O₈P₂SrZr in P1̄, hafnium at the zirconium position, 1 out of 4
functional: r²SCAN
lattice parameter a: 5.142 angstrom
unit-cell parameter b: 7.747 angstrom
c-axis lattice parameter: 7.904 angstrom
average distance from the impurity site to the 7 nearest atoms: 2.136 angstrom
change in average atomic volume: -0.210 %

As₂BaGe in I4̄2d, (110)-oriented surface, 15.8 Å thick
functional: N12-SX
IP: 3.8 eV

ordered BeZnTe₁.₅S₀.₅ in Cm
functional: LDA
remark: doubtful: it includes the strain energy of another functional's geometry
heat of formation: -0.4 eV atom⁻¹

Nb3Mo3AgAl in R3, neutral Nb-on-Mo antisite, 32-atom cell
functional: HSE03
D(E) averaged from about 0.4 eV below to about 0.4 eV above EF: 0.904 states/eV per atom

Cl₆MnRbV in P312, (112̄0)-oriented surface, 12.6 Å thick
functional: r²SCAN
CBM depth below vacuum: 5.7 eV

AgAuInPd in I4̄m2
functional: GGA-PBEsol
D(E) averaged from about 0.4 eV below to about 0.4 eV above EF: 0.358 states/eV per atom
Voigt–Reuss–Hill shear modulus: 30.55 GPa
polycrystalline Young's modulus (Hill): 85.54 GPa
elastic constant C11: 167.1 GPa
elastic constant C12: 120.3 GPa
elastic constant C13: 136.1 GPa

ordered Ge₀.₆₂₅Si₀.₃₇₅ in P4̄m2, indium at the germanium position (site 3 of 3), 1 out of 20
functional: r²SCAN
lattice parameter a: 3.947 angstrom
c-axis lattice parameter: 11.31 angstrom
average distance from the impurity site to the 4 nearest atoms: 2.576 angstrom
change in average atomic volume: 1.426 %

HfSbTe in Immm, (100)-oriented surface, 9.6 Å thick
functional: TM
remark: doubtful: it includes the strain energy of another functional's geometry
surface energy per unit area: 1.3 J m-2

CCdN₂ in R3̄m, (112̄0)-oriented surface, 12.3 Å thick
functional: r²SCAN
IP: 5.1 eV

Y4AsSe3 in Pm-3m, Lu substituting for Y (next to 2 As and 4 Se), 1 in 16
functional: HSE
substitutional energy: 0.4 eV

S₂Sc₆Te₃ in C2
functional: PET-OMat-S (machine-learned potential)
Voigt–Reuss–Hill shear modulus: 24.67 GPa
polycrystalline Young's modulus (Hill): 64.47 GPa
max. Γ phonon freq. (computed cell): 334.9 cm^-1
Poisson's ratio νH in the Hill approximation: 0.307
isotropic aggregate VP: 4.393 km/s
transverse sound velocity vt of the polycrystalline aggregate: 2.320 km/s

Cl₆CsPbTl in P312
functional: GGA-PBEsol
elastic constant C33: 10.75 GPa
elastic constant C44: 5.61 GPa
Poisson's ratio νH in the Hill approximation: 0.369
isotropic aggregate VP: 2.120 km/s
transverse sound velocity vt of the polycrystalline aggregate: 0.966 km/s
Debye temperature derived from elastic moduli: 97.65 K

wolframite-type GaTaO4 in P2/c, (001) surface, 9.9 Å film
functional: GGA-PBEsol
surface energy per unit area: 1.5 J m-2

Ba8AuN2 in P-1
functional: TM
D(E) averaged from about 0.4 eV below to about 0.4 eV above EF: 0.976 states/eV per atom

SrZn, (001) slab, thickness of about 12 Å, with substitution of the outermost Zn by Hg
functional: optB88-vdW
work function: 1.5 eV

Ga6NP3As2 in Pm
functional: r²SCAN
average distance between each Ga atom and its closest neighbour: 2.194 angstrom

Rb8Pt2AsP3 in Cm
functional: mTASK
calculated energy gap: 0.0 eV

As₂HfNi, (001) slab, ca. 13 Å thick, in the ordered crystal's own setting, outermost As sites occupied by Bi
functional: GGA-PBEsol
work function: 4.2 eV

AsBi₃Na₄Rb₈ in Imm2
functional: HSEsol
remark: doubtful: it includes the strain energy of another functional's geometry
enthalpy of mixing ΔH_mix from the P63/mmc end members Rb₂NaBi and Rb₂NaAs: 7.892 meV/atom

AsCsZn in P6̄m2, (112̄0)-oriented surface, 10.6 Å thick
functional: GGA-PBEsol
CBM depth below vacuum: 2.4 eV

Ag₂Au₂La in I4/mmm, (100)-oriented surface, 10.0 Å thick
functional: HSE
calculated energy gap: 0.0 eV

Cu₃In in P6₃/mmc, (0001)-oriented surface, 8.6 Å thick
functional: MS-PBEl
work function: 4.5 eV

Pb₄S₄Se₃Sn₃ in Cm, neutral sulfur monovacancy (site 4 of 4), supercell of 42 atoms
functional: HSE
average outward relaxation of the first-neighbor shell around the defect: -0.080 angstrom
maximum host-atom displacement: 0.190 angstrom

Ta₃VW₄ in P4/mmm
functional: r²SCAN
average volume per atom: 16 Å³ per atom